Simulation summary

ωB97M-V/SMD//B3LYP-D4 predicts that the aqueous cleavage of the Ge-Si bond of Ge(SiH3)(OH)2-SiH3 (a cluster model of SiGe) by OH⁻ (4 further explicit waters, etchant at 1 mol/L, associative path) (remark: this method missed its lab check; ωB97M-V's barriers for Ge and SiGe are far above those from measured etch rates) has a gas-phase electronic energy term in the Gibbs free energy barrier ΔG‡ at 25 °C of -83.2 kJ mol⁻¹, a solvation contribution to the Gibbs free energy of activation (implicit solvent, 25 °C) of 83.0 kJ mol⁻¹, a ZPE contribution to ΔG‡ at 25 °C of 13.9 kJ mol⁻¹, a thermal enthalpy contribution to the Gibbs free energy of activation at 25 °C of -2.1 kJ mol⁻¹ and a −TΔS‡ at 25 °C of 59.1 kJ mol⁻¹. ωB97M-V/SMD//B3LYP-D4 gives aqueous cleavage of the Ge-O bond in Ge(GeH3)3-OGeH3 (cluster model of germanium's native oxide) by HCl (extra explicit H2O: 3, etchant: 1 mol/L, preassociated, mechanism: associative) (remark: this method missed its lab check; rough, as its top isn't a saddle) a gas-phase electronic energy term in the Gibbs free energy barrier ΔG‡ at 25 °C of -25.0 kJ mol⁻¹, a solvation contribution to the Gibbs free energy of activation (implicit solvent, 25 °C) of -12.7 kJ mol⁻¹, a ZPE contribution to ΔG‡ at 25 °C of 7.1 kJ mol⁻¹, a thermal enthalpy contribution to the Gibbs free energy of activation at 25 °C of 2.9 kJ mol⁻¹ and a −TΔS‡ at 25 °C of 50.5 kJ mol⁻¹. ωB97M-V/SMD//B3LYP-D4 gives H3O⁺-mediated Si–O bond hydrolysis in SiF3–OSiH3 (SiO2 cluster model) in aqueous solution (1 additional explicit water molecule(s), etchant 1 mol/L, associative pathway) (remark: this method missed its lab check; with so few waters the barrier may be far off) a gas-phase electronic energy term in the Gibbs free energy barrier ΔG‡ at 25 °C of 23.5 kJ mol⁻¹, a solvation contribution to the Gibbs free energy of activation (implicit solvent, 25 °C) of 13.5 kJ mol⁻¹, a ZPE contribution to ΔG‡ at 25 °C of 17.6 kJ mol⁻¹, a thermal enthalpy contribution to the Gibbs free energy of activation at 25 °C of -4.9 kJ mol⁻¹ and a −TΔS‡ at 25 °C of 55.9 kJ mol⁻¹. ωB97M-V/SMD//B3LYP-D4 gives Ge-Si bond oxidation by H2O2 + F⁻ (aqueous, SiGe cluster model Ge(SiH3)2(OH)-SiH3) (3 additional explicit water molecules, 1 M preassociated etchant, stepwise oxidation) (remark: this method missed its lab check; ωB97M-V's barriers for Ge and SiGe are far above those from measured etch rates) a gas-phase electronic energy term in the Gibbs free energy barrier ΔG‡ at 25 °C of -57.4 kJ mol⁻¹, a solvation contribution to the Gibbs free energy of activation (implicit solvent, 25 °C) of 76.4 kJ mol⁻¹, a ZPE contribution to ΔG‡ at 25 °C of -1.2 kJ mol⁻¹, a thermal enthalpy contribution to the Gibbs free energy of activation at 25 °C of 0.6 kJ mol⁻¹ and a −TΔS‡ at 25 °C of 51.1 kJ mol⁻¹. ωB97M-V/SMD//B3LYP-D4 predicts that wet-chemical oxidation of the Ge-Ge bond in the germanium model cluster Ge(GeH3)2(OH)-GeH3 by aqueous H2O2 containing NH3 (3 additional explicit water molecules, 1 M preassociated etchant, stepwise oxidation) (remark: this method missed its lab check; ωB97M-V's barriers for Ge and SiGe are far above those from measured etch rates) has a gas-phase electronic energy term in the Gibbs free energy barrier ΔG‡ at 25 °C of 58.3 kJ mol⁻¹, a solvation contribution to the Gibbs free energy of activation (implicit solvent, 25 °C) of -12.9 kJ mol⁻¹, a ZPE contribution to ΔG‡ at 25 °C of 4.6 kJ mol⁻¹, a thermal enthalpy contribution to the Gibbs free energy of activation at 25 °C of -0.1 kJ mol⁻¹ and a −TΔS‡ at 25 °C of 58.4 kJ mol⁻¹. ωB97M-V/SMD//B3LYP-D4 gives Si-H oxidation of Si(OH)3-H by H2SO5(aq) (3 additional explicit water molecules, 1 M preassociated etchant, stepwise oxidation) (remark: this method missed its lab check) a gas-phase electronic energy term in the Gibbs free energy barrier ΔG‡ at 25 °C of 8.7 kJ mol⁻¹, a solvation contribution to the Gibbs free energy of activation (implicit solvent, 25 °C) of 43.0 kJ mol⁻¹, a ZPE contribution to ΔG‡ at 25 °C of -1.8 kJ mol⁻¹, a thermal enthalpy contribution to the Gibbs free energy of activation at 25 °C of -0.7 kJ mol⁻¹ and a −TΔS‡ at 25 °C of 50.9 kJ mol⁻¹. ωB97M-V/SMD//B3LYP-D4 gives the aqueous cleavage of the Si-O bond of Si(C2H5)(CH3)2-OSiH3 (a cluster model of a silylated oxide or low-k film) by water (3 further explicit waters, in pure water, direct path with no adduct) (remark: this method missed its lab check) a gas-phase electronic energy term in the Gibbs free energy barrier ΔG‡ at 25 °C of 237.8 kJ mol⁻¹, a solvation contribution to the Gibbs free energy of activation (implicit solvent, 25 °C) of -139.7 kJ mol⁻¹, a ZPE contribution to ΔG‡ at 25 °C of -1.0 kJ mol⁻¹, a thermal enthalpy contribution to the Gibbs free energy of activation at 25 °C of 3.5 kJ mol⁻¹ and a −TΔS‡ at 25 °C of 35.6 kJ mol⁻¹. ωB97M-V/SMD//B3LYP-D4 gives the aqueous cleavage of the Si-Ge bond of Si(GeH3)2(OH)-GeH3 (a cluster model of SiGe) by NH2O⁻ (3 further explicit waters, etchant at 1 mol/L, associative path) (remark: this method missed its lab check; ωB97M-V's barriers for Ge and SiGe are far above those from measured etch rates) a gas-phase electronic energy term in the Gibbs free energy barrier ΔG‡ at 25 °C of 14.7 kJ mol⁻¹, a solvation contribution to the Gibbs free energy of activation (implicit solvent, 25 °C) of 20.7 kJ mol⁻¹, a ZPE contribution to ΔG‡ at 25 °C of -1.8 kJ mol⁻¹, a thermal enthalpy contribution to the Gibbs free energy of activation at 25 °C of -3.9 kJ mol⁻¹ and a −TΔS‡ at 25 °C of 10.4 kJ mol⁻¹. ωB97M-V/SMD//B3LYP-D4 predicts that the reaction of HCl with Zn(OH)(H2O)2–SeH (model compound for ZnSe) that cleaves the Zn–Se linkage in aqueous solution (microsolvated by 3 additional H2O, c(preassociated etchant) = 1 mol/L, entering ligand first adds to the metal center) (remark: this method missed its lab check; the metal has fewer neighbors than in many solids, so may react far more easily than its film; the metal may hold too few waters; ωB97M-V's barriers on metals are below measured ones) has a gas-phase electronic energy term in the Gibbs free energy barrier ΔG‡ at 25 °C of 132.7 kJ mol⁻¹, a solvation contribution to the Gibbs free energy of activation (implicit solvent, 25 °C) of -76.2 kJ mol⁻¹, a ZPE contribution to ΔG‡ at 25 °C of -2.3 kJ mol⁻¹, a thermal enthalpy contribution to the Gibbs free energy of activation at 25 °C of -2.2 kJ mol⁻¹ and a −TΔS‡ at 25 °C of 4.0 kJ mol⁻¹. ωB97M-V/SMD//B3LYP-D4 predicts that Ge-Si bond oxidation in an aqueous medium with Br2 as the oxidizing agent (SiGe represented by a GeH2(SiH3)-SiH3 cluster) (microsolvated by 3 additional waters, 1 mol/L etchant, concerted oxidation) (remark: this method missed its lab check; ωB97M-V's barriers for Ge and SiGe are far above those from measured etch rates) has a gas-phase electronic energy term in the Gibbs free energy barrier ΔG‡ at 25 °C of 68.4 kJ mol⁻¹, a solvation contribution to the Gibbs free energy of activation (implicit solvent, 25 °C) of -15.1 kJ mol⁻¹, a ZPE contribution to ΔG‡ at 25 °C of 4.6 kJ mol⁻¹, a thermal enthalpy contribution to the Gibbs free energy of activation at 25 °C of 2.5 kJ mol⁻¹ and a −TΔS‡ at 25 °C of 49.2 kJ mol⁻¹. ωB97M-V/SMD//B3LYP-D4 gives the aqueous cleavage of the Si-H bond of SiF3-H by F⁻ with NH4⁺ (3 further explicit waters, etchant at 1 mol/L, its parts already together, associative path) (remark: this method missed its lab check) a gas-phase electronic energy term in the Gibbs free energy barrier ΔG‡ at 25 °C of 193.3 kJ mol⁻¹, a solvation contribution to the Gibbs free energy of activation (implicit solvent, 25 °C) of -122.2 kJ mol⁻¹, a ZPE contribution to ΔG‡ at 25 °C of -7.8 kJ mol⁻¹, a thermal enthalpy contribution to the Gibbs free energy of activation at 25 °C of -5.9 kJ mol⁻¹ and a −TΔS‡ at 25 °C of 10.2 kJ mol⁻¹. ωB97M-V/SMD//B3LYP-D4 predicts that Ge-Ge bond cleavage in Ge(GeH3)(OH)2-GeH3 (a cluster model of germanium) by OH⁻ in aqueous solution (1 M etchant, 4 more waters treated explicitly, associative channel) (remark: this method missed its lab check; ωB97M-V's barriers for Ge and SiGe are far above those from measured etch rates) has a gas-phase electronic energy term in the Gibbs free energy barrier ΔG‡ at 25 °C of -82.1 kJ mol⁻¹, a solvation contribution to the Gibbs free energy of activation (implicit solvent, 25 °C) of 92.9 kJ mol⁻¹, a ZPE contribution to ΔG‡ at 25 °C of 0.2 kJ mol⁻¹, a thermal enthalpy contribution to the Gibbs free energy of activation at 25 °C of -1.9 kJ mol⁻¹ and a −TΔS‡ at 25 °C of 59.3 kJ mol⁻¹. ωB97M-V/SMD//B3LYP-D4 predicts that the aqueous cleavage of the Si-Si bond of Si(OH)F-Si on an edge of a ten-atom cage cut from silicon and capped with H, as on a (100) face (a cluster model of silicon) by F⁻ with NH4⁺ (3 further explicit waters, etchant at 1 mol/L, its parts already together, associative path) (remark: this method missed its lab check) has a gas-phase electronic energy term in the Gibbs free energy barrier ΔG‡ at 25 °C of 76.2 kJ mol⁻¹, a solvation contribution to the Gibbs free energy of activation (implicit solvent, 25 °C) of -41.4 kJ mol⁻¹, a ZPE contribution to ΔG‡ at 25 °C of -4.6 kJ mol⁻¹, a thermal enthalpy contribution to the Gibbs free energy of activation at 25 °C of 0.1 kJ mol⁻¹ and a −TΔS‡ at 25 °C of -5.1 kJ mol⁻¹. ωB97M-V/SMD//B3LYP-D4 predicts that the aqueous oxidation of the Si-H bond of Si(OSiH3)(SiH3)2-H (a cluster model of silicon's native oxide) by H2O2 with F⁻ (3 further explicit waters, etchant at 1 mol/L, its parts already together, multistep oxidation) (remark: this method missed its lab check) has a gas-phase electronic energy term in the Gibbs free energy barrier ΔG‡ at 25 °C of -16.4 kJ mol⁻¹, a solvation contribution to the Gibbs free energy of activation (implicit solvent, 25 °C) of 66.2 kJ mol⁻¹, a ZPE contribution to ΔG‡ at 25 °C of -5.3 kJ mol⁻¹, a thermal enthalpy contribution to the Gibbs free energy of activation at 25 °C of 0.6 kJ mol⁻¹ and a −TΔS‡ at 25 °C of 53.7 kJ mol⁻¹. ωB97M-V/SMD//B3LYP-D4 gives the aqueous cleavage of the Si-O bond of Si(OH)3-OH by water (helped by H2SO4) (3 further explicit waters, etchant at 1 mol/L, its parts already together, associative path) (remark: this method missed its lab check) a gas-phase electronic energy term in the Gibbs free energy barrier ΔG‡ at 25 °C of -99.4 kJ mol⁻¹, a solvation contribution to the Gibbs free energy of activation (implicit solvent, 25 °C) of 90.5 kJ mol⁻¹, a ZPE contribution to ΔG‡ at 25 °C of 13.8 kJ mol⁻¹, a thermal enthalpy contribution to the Gibbs free energy of activation at 25 °C of -3.0 kJ mol⁻¹ and a −TΔS‡ at 25 °C of 58.7 kJ mol⁻¹. ωB97M-V/SMD//B3LYP-D4 predicts that the Si-Br cleavage reaction between the OH⁻ anion and halogen-etched silicon in aqueous media (cluster model: Si(SiH3)3-Br) (2 more waters included explicitly, 1 mol dm⁻³ etchant, proceeds directly with no adduct) (remark: this method missed its lab check; rough, as its top isn't a saddle) has a gas-phase electronic energy term in the Gibbs free energy barrier ΔG‡ at 25 °C of -95.4 kJ mol⁻¹, a solvation contribution to the Gibbs free energy of activation (implicit solvent, 25 °C) of 68.6 kJ mol⁻¹, a ZPE contribution to ΔG‡ at 25 °C of 8.1 kJ mol⁻¹, a thermal enthalpy contribution to the Gibbs free energy of activation at 25 °C of 0.0 kJ mol⁻¹ and a −TΔS‡ at 25 °C of 51.0 kJ mol⁻¹.